hybrid DFT (HSE06) gives ReZrS$_2$Te$_2$ [P3m1] (remark: doubtful: it includes the strain energy of another functional's geometry) a heat of formation of -0.60 eV atom⁻¹. evGW0@r²SCAN gives BaGeO<sub>6</sub>Te [P-6c2, hexagonal] a calculated min. direct gap of 6.361 eV. In the lab, Bi2S3 (Pnma) shows a smallest direct gap of 1.7 eV (electrodeposited film). hybrid DFT (HSE06) gives bismuth trisulfide [R-3c, rhombohedral] a calculated min. direct gap of 1.887 eV. DFT (PBEsol) gives aluminium arsenate [P3<sub>1</sub>21, trigonal] (ε<sub>biax</sub> = +0.75% in the (0001) plane) a minimum optical phonon frequency ω<sub>min</sub> at the Γ point (imaginary modes negative) of 45.79 cm⁻¹. hybrid DFT (HSE06) predicts that H<sub>6</sub>K<sub>2</sub>Sn [Fm-3m, cubic] has a calculated min. direct gap of 2.630 eV and a hole eff. mass (directional harmonic avg.) of 0.870 m_e. DFT (r2SCAN) predicts that ordered BeZnTe<sub>0.5</sub>Se<sub>1.5</sub> [Pm, monoclinic] (ε<sub>biax</sub> = -2% in the (100) plane) has a longest Se bond length in the first coordination shell of 2.473 Å and a strain along the (100) plane normal of 0.920 %. r²SCAN+D3(BJ)-ATM gives GaInS<sub>3</sub> [Cmc2<sub>1</sub>, orthorhombic] a mean atomic volume of 22.4 A^3/atom. r²SCAN+D3(BJ)-ATM+SOC predicts that CSeY<sub>2</sub> [R-3m, rhombohedral] has a calculated E<sub>gap</sub> of 0.00 eV. r²SCAN+SOC predicts that Al<sub>5</sub>As<sub>3</sub>N<sub>2</sub> [R3m, rhombohedral] has a mean atomic volume of 17.4 A^3/atom. PET-OMat-S (machine-learned potential) gives CaSnN2 [I-42d] (remark: doubtful: it relaxed to a cell whose proportions differ from the given one's by over 8%) a bulk modulus of 83 GPa. MACE-MPA-0 (machine-learned potential) gives Ce<sub>3</sub>FeN [Pm-3m, cubic] (remark: not the ground state) a shear modulus (VRH average) of 19.77 GPa, a VRH-averaged elastic modulus E of 53.97 GPa, a C<sub>11</sub> of 112.8 GPa, a C<sub>12</sub> of 43.62 GPa, a C<sub>44</sub> of 13.34 GPa and a ν<sub>H</sub> of 0.365. optB88-vdW gives ordered Sn<sub>0.5</sub>Ge<sub>0.5</sub> [P-3m1, trigonal] a minimum optical phonon frequency ω<sub>min</sub> at the Γ point (imaginary modes negative) of 35.42 cm⁻¹.